DFT results

the trigonal ordered Mg<sub>0.5</sub>Zn<sub>0.5</sub>O (11-20) surface in P3m1, No. 156 (slab thickness = 6.5 Å) was studied in HSE06@PBE, where its electron affinity equals 3.25 eV.

A Si dopant on an Al site (Si<sub>Al</sub>) in tetragonal Al<sub>4</sub>CuTi in I4/mmm, No. 139 (1/16 substitution) was studied in PBE (remark: doubtful), where its density of states within about 0.4 eV of the Fermi level equals 0.652 states/eV per atom.

orthorhombic Mg<sub>3</sub>AsSb in Pmm2, No. 25 was studied in PBEsol, where its shear modulus (Hill average) equals 21.34 GPa, its Young's modulus (Hill average) equals 54.85 GPa and its Poisson's ratio (Hill average) equals 0.285.

In experiments on InCu2Sc (Fm-3m), a = 6.362 Å (MnCu2Al type). Within PBEsol, Heusler InCu<sub>2</sub>Sc in Fm-3m, No. 225 is found to have a lattice constant a of 6.317 Å, a density of 7.560 g/cm³, a mean distance to the nearest neighbour of 2.735 Å and a shortest distance between two atoms of 2.735 Å.